First-principles data

Formula	Space group	Functional	Volume [Å³/atom]
Ca₃Pd₆In₂	Im3̄m	r2SCAN	21.0
In₅Ga₂Bi₄	P1̄	r2SCAN+rVV10	28.3
CsZn3F9	P6/mmm	r2SCAN	14.1
Ca5Pd4	C2/m	r2SCAN	24.6